Relaxed structures from a DFT study of Ru(cymene) adsorbed on Ru(10-15) precovered with 8.9 O per nm²

They can include metastable forms and reference structures, such as a clean host or a free molecule. Learned potentials proposed many of the starting structures, and made any amorphous part.

A slab (C10H14O15Ru101), relaxed in rev-vdW-DF2 with the first 50 atoms held:
140
Lattice="14.2115 0 0 -6.4626 11.9131 0 0 0 25" pbc="T T F"
Ru 7.378 0.919 6
Ru 6.086 3.301 6
Ru 4.793 5.684 6
Ru 3.501 8.067 6
Ru 2.208 10.449 6
Ru 0.273 0.148 6.134
Ru -1.02 2.53 6.134
Ru -2.312 4.913 6.134
Ru -3.605 7.296 6.134
Ru -4.897 9.678 6.134
Ru 4.793 1.058 6.803
Ru 3.501 3.441 6.803
Ru 2.208 5.824 6.803
Ru 0.916 8.206 6.803
Ru -0.377 10.589 6.803
Ru 11.899 0.287 6.937
Ru 10.607 2.67 6.937
Ru 9.314 5.053 6.937
Ru 8.022 7.435 6.937
Ru 6.729 9.818 6.937
Ru 2.208 1.198 7.607
Ru 0.916 3.581 7.607
Ru -0.377 5.963 7.607
Ru -1.669 8.346 7.607
Ru -2.962 10.729 7.607
Ru 9.314 0.427 7.741
Ru 8.022 2.81 7.741
Ru 6.729 5.192 7.741
Ru 5.437 7.575 7.741
Ru 4.144 9.957 7.741
Ru -0.377 1.338 8.411
Ru -1.669 3.72 8.411
Ru -2.962 6.103 8.411
Ru -4.254 8.485 8.411
Ru -5.547 10.868 8.411
Ru 6.729 0.567 8.544
Ru 5.437 2.949 8.544
Ru 4.144 5.332 8.544
Ru 2.852 7.714 8.544
Ru 1.559 10.097 8.544
Ru 11.25 1.477 9.214
Ru 9.957 3.86 9.214
Ru 8.665 6.242 9.214
Ru 7.372 8.625 9.214
Ru 6.08 11.008 9.214
Ru 4.144 0.706 9.348
Ru 2.852 3.089 9.348
Ru 1.559 5.471 9.348
Ru 0.267 7.854 9.348
Ru -1.026 10.237 9.348
Ru 8.701 1.623 10.019
Ru 7.373 3.994 9.997
Ru 6.097 6.386 9.999
Ru 4.807 8.789 10.03
Ru 3.482 11.14 9.965
Ru 1.534 0.844 10.118
Ru 0.276 3.213 10.133
Ru -2.338 7.993 10.117
Ru -3.602 10.351 10.138
Ru -1.02 5.622 10.161
Ru 6.047 1.751 10.825
Ru 4.768 4.122 10.812
Ru 3.46 6.509 10.814
Ru 2.185 8.906 10.806
Ru 0.914 11.279 10.816
Ru 13.189 1.007 10.902
Ru 11.85 3.358 10.927
Ru 10.584 5.748 10.914
Ru 9.295 8.107 10.918
Ru 7.989 10.504 10.927
Ru 3.543 1.888 11.65
Ru 0.846 6.63 11.594
Ru -0.389 9.061 11.641
Ru -1.691 11.43 11.595
Ru 2.23 4.307 11.655
Ru 5.455 10.659 11.745
Ru 10.612 1.161 11.756
Ru 9.302 3.475 11.767
Ru 8.014 5.876 11.766
Ru 6.685 8.265 11.806
Ru -4.255 11.52 12.324
Ru -0.421 4.425 12.407
Ru -1.712 6.748 12.43
Ru 7.985 1.327 12.463
Ru 0.885 1.962 12.542
Ru 6.729 3.644 12.473
Ru 5.453 6.084 12.457
Ru 4.209 8.329 12.51
Ru -3.06 9.25 12.47
Ru 2.821 10.779 12.558
Ru 12.542 2.18 13.184
Ru 11.197 4.561 13.17
Ru 9.915 6.911 13.194
Ru 8.631 9.41 13.183
Ru 7.421 11.605 13.204
O 4.473 11.687 13.177
O 2.599 1.263 13.319
O 1.257 3.819 13.315
O -1.369 8.531 13.286
Ru 0.429 10.95 13.33
Ru 5.547 1.408 13.352
Ru 4.33 3.873 13.388
Ru 1.632 8.689 13.367
Ru 2.995 6.124 13.476
O 1.181 6.817 13.627
O 5.811 7.77 13.6
O -1.407 3.917 14.12
Ru 8.698 4.685 14.076
O -0.16 1.427 14.211
O -2.649 6.255 14.163
O -4.024 8.61 14.169
O 2.051 10.259 14.409
O 7.893 10.431 14.64
O 6.198 0.17 14.679
O 4.796 2.559 14.691
H 8.803 1.236 14.817
O 3.96 5.252 14.77
H 11.241 1.838 15.059
H 6.719 2.813 15.495
C 7.504 3.553 15.646
H 6.07 5.187 15.639
H 6.862 7.647 15.567
C 7.123 4.917 15.749
H 10.847 0.263 15.779
C 9.186 1.65 15.783
C 8.858 3.13 15.789
C 10.672 1.342 15.874
C 9.83 4.147 15.99
C 8.085 5.925 15.995
H 10.887 3.894 16.088
C 9.446 5.512 16.071
H 8.531 8.035 16.083
H 10.223 6.269 16.192
C 7.688 7.348 16.227
H 7.34 1.069 16.828
H 11.104 1.685 16.828
C 8.426 0.931 16.911
H 2.165 11.766 16.857
H 7.341 7.452 17.269
H 8.761 1.304 17.892

A slab (C10H14O15Ru101), relaxed in rev-vdW-DF2 with the first 50 atoms held:
140
Lattice="14.2115 0 0 -6.4626 11.9131 0 0 0 25" pbc="T T F"
Ru 7.378 0.919 6
Ru 6.086 3.301 6
Ru 4.793 5.684 6
Ru 3.501 8.067 6
Ru 2.208 10.449 6
Ru 0.273 0.148 6.134
Ru -1.02 2.53 6.134
Ru -2.312 4.913 6.134
Ru -3.605 7.296 6.134
Ru -4.897 9.678 6.134
Ru 4.793 1.058 6.803
Ru 3.501 3.441 6.803
Ru 2.208 5.824 6.803
Ru 0.916 8.206 6.803
Ru -0.377 10.589 6.803
Ru 11.899 0.287 6.937
Ru 10.607 2.67 6.937
Ru 9.314 5.053 6.937
Ru 8.022 7.435 6.937
Ru 6.729 9.818 6.937
Ru 2.208 1.198 7.607
Ru 0.916 3.581 7.607
Ru -0.377 5.963 7.607
Ru -1.669 8.346 7.607
Ru -2.962 10.729 7.607
Ru 9.314 0.427 7.741
Ru 8.022 2.81 7.741
Ru 6.729 5.192 7.741
Ru 5.437 7.575 7.741
Ru 4.144 9.957 7.741
Ru -0.377 1.338 8.411
Ru -1.669 3.72 8.411
Ru -2.962 6.103 8.411
Ru -4.254 8.485 8.411
Ru -5.547 10.868 8.411
Ru 6.729 0.567 8.544
Ru 5.437 2.949 8.544
Ru 4.144 5.332 8.544
Ru 2.852 7.714 8.544
Ru 1.559 10.097 8.544
Ru 11.25 1.477 9.214
Ru 9.957 3.86 9.214
Ru 8.665 6.242 9.214
Ru 7.372 8.625 9.214
Ru 6.08 11.008 9.214
Ru 4.144 0.706 9.348
Ru 2.852 3.089 9.348
Ru 1.559 5.471 9.348
Ru 0.267 7.854 9.348
Ru -1.026 10.237 9.348
Ru 8.699 1.622 10.019
Ru 7.369 4.003 10.002
Ru 6.088 6.385 10.005
Ru 4.809 8.787 10.025
Ru 3.478 11.142 9.963
Ru 1.531 0.841 10.117
Ru 0.273 3.213 10.134
Ru -2.337 7.992 10.118
Ru -3.604 10.35 10.14
Ru -1.014 5.625 10.168
Ru 6.042 1.749 10.829
Ru 4.769 4.131 10.8
Ru 3.49 6.509 10.817
Ru 2.182 8.906 10.809
Ru 0.913 11.28 10.815
Ru 13.188 1.007 10.9
Ru 11.851 3.358 10.926
Ru 10.581 5.748 10.916
Ru 9.293 8.106 10.917
Ru 7.988 10.504 10.926
Ru 3.528 1.879 11.64
Ru 2.22 4.292 11.64
Ru 0.849 6.634 11.641
Ru -0.398 9.064 11.638
Ru -1.693 11.431 11.595
Ru 5.455 10.66 11.739
Ru 10.605 1.157 11.761
Ru 9.3 3.476 11.762
Ru 8.002 5.872 11.779
Ru 6.677 8.258 11.789
Ru -4.257 11.514 12.328
Ru -0.423 4.421 12.41
Ru -1.716 6.749 12.433
Ru 7.977 1.332 12.462
Ru 0.884 1.958 12.54
Ru 6.756 3.641 12.462
Ru 4.209 8.395 12.489
Ru -3.067 9.244 12.472
Ru 2.817 10.765 12.563
Ru 5.451 6.109 12.66
Ru 12.54 2.178 13.181
Ru 11.198 4.56 13.17
Ru 9.91 6.905 13.197
Ru 8.624 9.405 13.182
Ru 7.417 11.603 13.203
O 4.471 11.68 13.181
O 2.599 1.264 13.318
Ru 5.53 1.42 13.349
O 1.261 3.815 13.318
Ru 4.277 3.911 13.318
O -1.374 8.533 13.288
Ru 1.597 8.69 13.347
Ru 0.424 10.965 13.332
Ru 2.948 6.12 13.376
O 5.84 7.881 13.589
O 1.169 6.807 13.695
O -1.406 3.914 14.122
Ru 8.711 4.653 14.085
O -0.159 1.425 14.209
O -2.652 6.253 14.165
O -4.034 8.605 14.171
O 4.493 5.612 14.432
O 2.034 10.252 14.414
O 4.754 2.644 14.637
O 7.884 10.428 14.639
O 6.202 0.208 14.68
H 8.919 1.183 14.809
H 11.342 1.837 15.078
H 6.794 2.708 15.501
H 6.814 7.54 15.604
C 7.561 3.466 15.656
H 6.092 5.065 15.679
H 10.973 0.25 15.786
C 9.282 1.601 15.778
C 8.924 3.075 15.787
C 7.15 4.818 15.779
C 10.774 1.325 15.884
C 9.873 4.115 15.985
C 8.088 5.85 16.017
H 10.935 3.886 16.072
C 9.459 5.471 16.078
H 8.479 7.972 16.088
H 10.22 6.245 16.197
C 7.657 7.263 16.251
H 7.441 0.979 16.807
H 11.189 1.675 16.843
H 2.289 11.702 16.84
C 8.528 0.864 16.898
H 7.326 7.366 17.299
H 8.849 1.238 17.883

A slab (C10H14O15Ru101), relaxed in rev-vdW-DF2 with the first 50 atoms held:
140
Lattice="14.2115 0 0 -6.4626 11.9131 0 0 0 25" pbc="T T F"
Ru 7.378 0.919 6
Ru 6.086 3.301 6
Ru 4.793 5.684 6
Ru 3.501 8.067 6
Ru 2.208 10.449 6
Ru 0.273 0.148 6.134
Ru -1.02 2.53 6.134
Ru -2.312 4.913 6.134
Ru -3.605 7.296 6.134
Ru -4.897 9.678 6.134
Ru 4.793 1.058 6.803
Ru 3.501 3.441 6.803
Ru 2.208 5.824 6.803
Ru 0.916 8.206 6.803
Ru -0.377 10.589 6.803
Ru 11.899 0.287 6.937
Ru 10.607 2.67 6.937
Ru 9.314 5.053 6.937
Ru 8.022 7.435 6.937
Ru 6.729 9.818 6.937
Ru 2.208 1.198 7.607
Ru 0.916 3.581 7.607
Ru -0.377 5.963 7.607
Ru -1.669 8.346 7.607
Ru -2.962 10.729 7.607
Ru 9.314 0.427 7.741
Ru 8.022 2.81 7.741
Ru 6.729 5.192 7.741
Ru 5.437 7.575 7.741
Ru 4.144 9.957 7.741
Ru -0.377 1.338 8.411
Ru -1.669 3.72 8.411
Ru -2.962 6.103 8.411
Ru -4.254 8.485 8.411
Ru -5.547 10.868 8.411
Ru 6.729 0.567 8.544
Ru 5.437 2.949 8.544
Ru 4.144 5.332 8.544
Ru 2.852 7.714 8.544
Ru 1.559 10.097 8.544
Ru 11.25 1.477 9.214
Ru 9.957 3.86 9.214
Ru 8.665 6.242 9.214
Ru 7.372 8.625 9.214
Ru 6.08 11.008 9.214
Ru 4.144 0.706 9.348
Ru 2.852 3.089 9.348
Ru 1.559 5.471 9.348
Ru 0.267 7.854 9.348
Ru -1.026 10.237 9.348
Ru 8.7 1.625 10.021
Ru 7.367 3.993 9.998
Ru 6.092 6.384 9.995
Ru 4.801 8.787 10.036
Ru 3.478 11.129 9.972
Ru 1.541 0.843 10.1
Ru -1.007 5.627 10.141
Ru -2.347 7.985 10.109
Ru -3.603 10.354 10.139
Ru 0.286 3.219 10.154
Ru 6.048 1.757 10.82
Ru 4.764 4.122 10.805
Ru 3.499 6.523 10.819
Ru 2.194 8.916 10.793
Ru 0.91 11.277 10.811
Ru 13.179 0.99 10.892
Ru 11.855 3.357 10.928
Ru 10.596 5.749 10.927
Ru 9.3 8.106 10.918
Ru 7.978 10.512 10.939
Ru 2.166 4.256 11.619
Ru -0.392 9.068 11.628
Ru -1.698 11.428 11.601
Ru 3.518 1.919 11.652
Ru 0.868 6.621 11.678
Ru 10.616 1.175 11.756
Ru 9.303 3.473 11.775
Ru 8.019 5.873 11.763
Ru 6.677 8.25 11.79
Ru 5.446 10.667 11.758
Ru -4.264 11.521 12.331
Ru -0.365 4.407 12.364
Ru -1.69 6.78 12.431
Ru 7.972 1.313 12.461
Ru 0.875 1.999 12.452
Ru 6.703 3.661 12.475
Ru 5.481 6.043 12.462
Ru -3.065 9.259 12.469
Ru 2.795 10.8 12.573
Ru 4.239 8.317 12.705
Ru 12.564 2.205 13.166
Ru 11.214 4.566 13.174
Ru 9.914 6.92 13.196
Ru 8.634 9.402 13.178
Ru 7.415 11.599 13.228
O 4.45 11.697 13.177
O 2.542 1.303 13.3
Ru 5.532 1.413 13.337
Ru 2.85 6.237 13.346
O -1.366 8.575 13.284
Ru 0.391 10.985 13.319
Ru 4.201 3.9 13.354
Ru 1.74 8.604 13.371
O 5.926 7.701 13.585
O 0.918 6.799 13.726
O -0.104 1.465 14.146
O -1.309 3.962 14.062
Ru 8.705 4.687 14.072
O -2.646 6.264 14.147
O -4.021 8.617 14.175
O 1.971 10.277 14.385
O 3.299 7.901 14.456
O 4.738 2.574 14.644
O 7.861 10.409 14.64
O 6.242 0.246 14.696
O 3.365 4.949 14.683
H 8.824 1.223 14.823
H 11.26 1.865 15.043
H 6.728 2.783 15.461
C 7.502 3.533 15.621
H 6.047 5.147 15.617
H 6.777 7.615 15.643
C 7.104 4.892 15.73
H 10.89 0.287 15.772
C 9.209 1.65 15.781
C 8.86 3.126 15.78
C 10.702 1.364 15.864
C 9.817 4.154 15.992
C 8.05 5.91 15.998
H 10.875 3.913 16.096
C 9.416 5.515 16.074
H 8.463 8.028 16.075
H 10.183 6.28 16.208
C 7.639 7.324 16.256
H 11.134 1.715 16.814
C 8.47 0.932 16.923
H 7.383 1.061 16.851
H 2.218 11.768 16.873
H 7.348 7.416 17.317
H 8.814 1.314 17.898

A slab (C10H14O15Ru101), relaxed in rev-vdW-DF2 with the first 50 atoms held:
140
Lattice="14.2115 0 0 -6.4626 11.9131 0 0 0 25" pbc="T T F"
Ru 7.378 0.919 6
Ru 6.086 3.301 6
Ru 4.793 5.684 6
Ru 3.501 8.067 6
Ru 2.208 10.449 6
Ru 0.273 0.148 6.134
Ru -1.02 2.53 6.134
Ru -2.312 4.913 6.134
Ru -3.605 7.296 6.134
Ru -4.897 9.678 6.134
Ru 4.793 1.058 6.803
Ru 3.501 3.441 6.803
Ru 2.208 5.824 6.803
Ru 0.916 8.206 6.803
Ru -0.377 10.589 6.803
Ru 11.899 0.287 6.937
Ru 10.607 2.67 6.937
Ru 9.314 5.053 6.937
Ru 8.022 7.435 6.937
Ru 6.729 9.818 6.937
Ru 2.208 1.198 7.607
Ru 0.916 3.581 7.607
Ru -0.377 5.963 7.607
Ru -1.669 8.346 7.607
Ru -2.962 10.729 7.607
Ru 9.314 0.427 7.741
Ru 8.022 2.81 7.741
Ru 6.729 5.192 7.741
Ru 5.437 7.575 7.741
Ru 4.144 9.957 7.741
Ru -0.377 1.338 8.411
Ru -1.669 3.72 8.411
Ru -2.962 6.103 8.411
Ru -4.254 8.485 8.411
Ru -5.547 10.868 8.411
Ru 6.729 0.567 8.544
Ru 5.437 2.949 8.544
Ru 4.144 5.332 8.544
Ru 2.852 7.714 8.544
Ru 1.559 10.097 8.544
Ru 11.25 1.477 9.214
Ru 9.957 3.86 9.214
Ru 8.665 6.242 9.214
Ru 7.372 8.625 9.214
Ru 6.08 11.008 9.214
Ru 4.144 0.706 9.348
Ru 2.852 3.089 9.348
Ru 1.559 5.471 9.348
Ru 0.267 7.854 9.348
Ru -1.026 10.237 9.348
Ru 8.697 1.625 10.019
Ru 7.374 4.007 10.002
Ru 6.091 6.384 10
Ru 4.807 8.78 10.019
Ru 3.486 11.145 9.973
Ru 1.532 0.84 10.104
Ru 0.265 3.221 10.116
Ru -2.34 7.994 10.141
Ru -3.618 10.351 10.13
Ru -1.008 5.617 10.168
Ru 6.039 1.743 10.833
Ru 4.768 4.133 10.799
Ru 3.49 6.509 10.813
Ru 2.183 8.908 10.809
Ru 0.906 11.276 10.826
Ru 13.191 0.991 10.902
Ru 11.859 3.348 10.925
Ru 10.581 5.739 10.907
Ru 9.28 8.106 10.936
Ru 7.982 10.515 10.938
Ru 3.533 1.912 11.637
Ru 2.228 4.297 11.641
Ru 0.847 6.636 11.645
Ru -0.374 9.05 11.639
Ru 10.604 1.139 11.742
Ru 5.444 10.656 11.727
Ru -1.649 11.455 11.654
Ru 9.303 3.473 11.759
Ru 8.001 5.868 11.779
Ru 6.671 8.258 11.792
Ru 0.865 1.95 12.445
Ru -0.438 4.399 12.408
Ru -1.713 6.73 12.433
Ru -4.311 11.556 12.393
Ru 7.985 1.338 12.457
Ru 6.759 3.643 12.463
Ru 4.206 8.395 12.481
Ru -3.052 9.194 12.499
Ru 2.836 10.773 12.564
Ru 5.453 6.112 12.665
Ru 12.569 2.156 13.12
Ru 11.202 4.577 13.162
Ru 9.922 6.876 13.184
Ru 8.582 9.367 13.215
O 4.502 11.69 13.188
Ru 7.396 11.671 13.191
O 2.521 1.368 13.316
O 1.224 3.759 13.298
Ru 4.274 3.93 13.322
O -1.322 8.477 13.29
O -2.65 10.959 13.325
Ru 0.465 10.976 13.348
Ru 5.555 1.48 13.361
Ru 2.947 6.13 13.376
Ru 1.613 8.69 13.353
O 5.835 7.886 13.588
O 1.166 6.809 13.7
O -1.397 3.823 14.125
Ru 8.712 4.621 14.09
O -2.641 6.248 14.189
O -4.101 8.59 14.175
O 4.494 5.631 14.435
O 2.076 10.248 14.418
O 7.623 10.442 14.566
O 6.279 0.261 14.672
O 4.771 2.681 14.657
H 9.025 1.16 14.827
H 11.431 1.86 15.048
H 6.87 2.621 15.521
H 6.739 7.46 15.609
C 7.611 3.405 15.671
H 6.091 4.956 15.694
H 11.109 0.283 15.805
C 9.387 1.594 15.787
C 8.987 3.057 15.792
C 7.157 4.744 15.79
C 10.888 1.355 15.877
C 9.904 4.128 15.979
C 8.065 5.806 16.018
H 10.974 3.933 16.058
C 9.448 5.471 16.073
H 8.398 7.936 16.082
H 10.185 6.267 16.187
C 7.594 7.206 16.251
H 7.577 0.917 16.832
H 11.309 1.74 16.82
C 8.668 0.841 16.92
H 2.467 11.688 16.871
H 7.269 7.303 17.301
H 8.978 1.236 17.9

A slab (O15Ru100), relaxed in rev-vdW-DF2 with the first 50 atoms held:
115
Lattice="14.2115 0 0 -6.4626 11.9131 0 0 0 25" pbc="T T F"
Ru 7.378 0.919 6
Ru 6.086 3.301 6
Ru 4.793 5.684 6
Ru 3.501 8.067 6
Ru 2.208 10.449 6
Ru 0.273 0.148 6.134
Ru -1.02 2.53 6.134
Ru -2.312 4.913 6.134
Ru -3.605 7.296 6.134
Ru -4.897 9.678 6.134
Ru 4.793 1.058 6.803
Ru 3.501 3.441 6.803
Ru 2.208 5.824 6.803
Ru 0.916 8.206 6.803
Ru -0.377 10.589 6.803
Ru 11.899 0.287 6.937
Ru 10.607 2.67 6.937
Ru 9.314 5.053 6.937
Ru 8.022 7.435 6.937
Ru 6.729 9.818 6.937
Ru 2.208 1.198 7.607
Ru 0.916 3.581 7.607
Ru -0.377 5.963 7.607
Ru -1.669 8.346 7.607
Ru -2.962 10.729 7.607
Ru 9.314 0.427 7.741
Ru 8.022 2.81 7.741
Ru 6.729 5.192 7.741
Ru 5.437 7.575 7.741
Ru 4.144 9.957 7.741
Ru -0.377 1.338 8.411
Ru -1.669 3.72 8.411
Ru -2.962 6.103 8.411
Ru -4.254 8.485 8.411
Ru -5.547 10.868 8.411
Ru 6.729 0.567 8.544
Ru 5.437 2.949 8.544
Ru 4.144 5.332 8.544
Ru 2.852 7.714 8.544
Ru 1.559 10.097 8.544
Ru 11.25 1.477 9.214
Ru 9.957 3.86 9.214
Ru 8.665 6.242 9.214
Ru 7.372 8.625 9.214
Ru 6.08 11.008 9.214
Ru 4.144 0.706 9.348
Ru 2.852 3.089 9.348
Ru 1.559 5.471 9.348
Ru 0.267 7.854 9.348
Ru -1.026 10.237 9.348
Ru 8.694 1.618 10.007
Ru 7.376 4.004 9.996
Ru 6.085 6.384 10
Ru 4.809 8.787 10.028
Ru 3.48 11.139 9.961
Ru 1.53 0.844 10.118
Ru 0.269 3.215 10.144
Ru -2.339 7.99 10.118
Ru -3.602 10.348 10.142
Ru -1.016 5.617 10.17
Ru 6.044 1.75 10.834
Ru 4.767 4.132 10.801
Ru 3.492 6.506 10.822
Ru 2.181 8.901 10.811
Ru 0.913 11.28 10.812
Ru 13.19 1.006 10.897
Ru 11.859 3.349 10.912
Ru 10.573 5.748 10.911
Ru 9.295 8.125 10.899
Ru 7.991 10.504 10.928
Ru 2.228 4.297 11.642
Ru 0.84 6.624 11.624
Ru -0.405 9.059 11.647
Ru -1.69 11.432 11.599
Ru 3.532 1.88 11.652
Ru 9.283 3.487 11.731
Ru 8.021 5.86 11.727
Ru 5.456 10.665 11.741
Ru 10.597 1.156 11.761
Ru 6.685 8.26 11.786
Ru -4.256 11.527 12.329
Ru 6.772 3.636 12.442
Ru -0.479 4.424 12.444
Ru -1.727 6.746 12.433
Ru 7.984 1.353 12.452
Ru 0.882 1.96 12.543
Ru 4.222 8.391 12.498
Ru -3.086 9.245 12.487
Ru 2.829 10.765 12.566
Ru 5.494 6.109 12.676
Ru 11.185 4.521 13.139
Ru 12.528 2.176 13.181
Ru 9.879 6.956 13.173
Ru 8.618 9.412 13.199
Ru 7.412 11.616 13.204
O 4.48 11.695 13.187
O 2.599 1.277 13.328
O 1.223 3.832 13.293
Ru 4.296 3.927 13.322
O -1.387 8.52 13.293
Ru 0.434 10.955 13.327
Ru 5.564 1.431 13.367
Ru 2.983 6.125 13.4
Ru 1.605 8.693 13.36
O 5.858 7.887 13.583
O 1.195 6.804 13.665
O -2.769 6.216 14.12
O -0.171 1.435 14.208
O -1.456 3.883 14.167
O -4.041 8.631 14.192
O 4.534 5.62 14.424
O 2.047 10.252 14.401
O 4.844 2.688 14.624
O 7.91 10.461 14.635
O 6.204 0.186 14.663
